With HSE06 (partly with r2SCAN force constants) + T-matrix and Boltzmann transport, we obtain for W(Ge) in rutile GeO2 (charge state +2, free-carrier scattering neglected, defect concentration 1 × 10²⁰ cm⁻³, directionally averaged) (remark: the same calculation in r2SCAN missed its lab check on dopants that give free carriers; the defect's scattering is probably a little low) a thermal conductivity (lattice part, 200 K) of 52.0 W/mK, a thermal conductivity (lattice part, 400 K) of 27.2 W/mK and a thermal conductivity (lattice part, 600 K) of 18.7 W/mK.
Calculations on an O atom (bonded to 4 Zn; 3.71 Å from the defect) at interstitial H (charge +1; as a hydroxyl; nearest metals Zn at 2.3 Å, Zn at 2.3 Å, Zn at 2.5 Å, Zn at 2.6 Å and Zn at 2.6 Å) in amorphous GaZnO_x (Ga/Zn = 1/5) with DFT (r2SCAN) (remark: such values missed their lab check; a learned potential made the glass; the sign means little, as η is near 1) yield a C_Q (e²qQ/h) of ¹⁷O of -1.56 MHz and an EFG asymmetry parameter η of 0.94.
Calculations on gaseous YI (name: yttrium monoiodide) with G0W0@ωB97X-D3(BJ)//ωB97X-D3(BJ) (remark: not checked against measurements) yield a BE of occupied level 1 (levels counted from the highest, degeneracies grouped) of 6.4 eV, a BE of occupied level 2 (levels counted from the highest, degeneracies grouped) of 9.9 eV, a BE of occupied level 3 (levels counted from the highest, degeneracies grouped) of 10.6 eV, a BE of occupied level 4 (levels counted from the highest, degeneracies grouped) of 20.4 eV and a BE of occupied level 5 (levels counted from the highest, degeneracies grouped) of 34.0 eV.
With LAK on r2SCAN geometries, we obtain for InGaZnO4 (R3m) with Ti on 4% of the Zn sites (4.9×10²⁰ cm⁻³) (crystal with Ga and Zn in separate layers, periodic array of neutral dopants, at the undoped r2SCAN lattice, no spin-orbit coupling) (remark: not checked against measurements) a relative band velocity at E_F (doped/undoped, with the dopant-array band-folding correction) of 0.97, a Bloch spectral weight of the unfolded band at the Fermi level E_F of 97 %, a site-projected band weight on Ti (Fermi surface) of 0.5 % and a wavefunction weight of the undoped band on the replaced atom at k_F of 0.3 %.
Calculations on AlH(CH3) adsorbed on Al-terminated RuAl(100) precovered with 1.9 dmbd per nm² (1.61 nm² cell, dmbd: 2,3-dimethylbutadiene) with rev-vdW-DF2 (remark: this method missed its lab check on clean surfaces; the program warned about an electronic state) yield a formation energy relative to Al(s) and CH4(g) of -0.09 eV.
Calculations on P(Si) in O4 Si1 Zr1 (I4_1/amd, tetragonal) (charge +1, D2d symmetry, local vibrational mode: the only one) with RPBE at r2SCAN's lattice (remark: its lab check passed, but had no case like this; may lie within the host's longitudinal optical band) yield a harmonic vibrational frequency of 1112 1/cm.
With LAK on r2SCAN geometries, we obtain for an In atom (bonded to 6 O at 2.08 to 2.31 Å) in amorphous InGaO_x (In/Ga = 2/1) (defect-free quenched configuration #5) (remark: such values missed their lab check, which had only other elements; a learned potential made the glass) a C_Q (e²qQ/h) of ¹¹⁵In of -256 MHz.
With DFT (r2SCAN), we obtain for an O atom (bonded to 1 In and 3 Zn; 2.84 Å from the defect) at interstitial H (charge -1; as a hydroxyl; nearest metals In at 2.5 Å, In at 2.6 Å, Zn at 2.6 Å, Zn at 2.7 Å and Zn at 2.7 Å) in a-In–Ga–Zn–O with cation ratio In:Ga:Zn = 3:1:2 (remark: not checked against measurements; a learned potential made the glass; metals trap two of the electrons, and in HSE06 such forms are almost never as stable as charge +1; includes a lasting rearrangement of the glass; without the cell's charged background, about 0.2 eV higher per unit of positive charge; with the core hole its sign may differ) an O 1s BE shift (initial state only) vs. mean O BE of the defect-free film of -0.26 eV and an initial-state contribution to the O 1s binding energy shift, referenced to the same atom with no defect present of 0.26 eV.
Calculations on Ni on Ti's site in tetragonal SrTiO3 (I4/mcm) (charge -2, spin 1, about C4h symmetry, nucleus: Ni with 6 O at 2.04 Å, part of the defect and with the most spin) with PBEsol on HSE06 geometries (remark: not checked against measurements; some of the distortion may be the host's own) yield a nuclear quadrupole coupling constant e²qQ/h of ⁶¹Ni of 0.00 MHz.
With r2SCAN+rVV10//rev-vdW-DF2, we obtain for the ALD surface step HI* + F* → HF* + I* on Ru(0001) with 11.8 nm⁻² of preadsorbed F (surface cell area 1.02 nm²) (remark: not checked against measurements; an adsorbed state may be short-lived) a reaction energy with each species adsorbed separately of -2.04 eV.
With ωB97M-V/SMD//B3LYP-D4, we obtain for the aqueous-phase reaction of HF2⁻ with SiF3-Si(OH)3 (Si cluster model) that breaks the Si-Si bond (with 3 extra explicit water molecules and 1 M etchant, via an associative route) (remark: this method missed its lab check) a gas-phase electronic contribution to ΔG‡ at 25 °C of 86.3 kJ/mol, a continuum solvation component of the Gibbs free energy barrier at 25 °C of -33.0 kJ/mol, a ZPE part of the Gibbs barrier (25 °C) of -0.4 kJ/mol, a thermal enthalpy term in the activation free energy at 25 °C of 1.9 kJ/mol and an entropic barrier −TΔS‡ at 25 °C of -5.9 kJ/mol.
With B3LYP-D4/C-PCM, we obtain for the first transition state in the aqueous cleavage of the Si-Si bond of SiH(OSiH3)(SiH3)-SiH3 (a cluster model of silicon's native oxide) by water (helped by NH3) (3 further explicit waters, etchant at 1 mol/L, associative path; at this point: Si-O forms and H transfer) a length of the Si–Si bond to the leaving group of 2.343 angstrom, a magnitude of the imaginary frequency ν‡ of 770 1/cm, a silicon–oxygen separation along the forming bond of 2.466 angstrom and a ∠(forming bond, bond to LG) of 78 deg.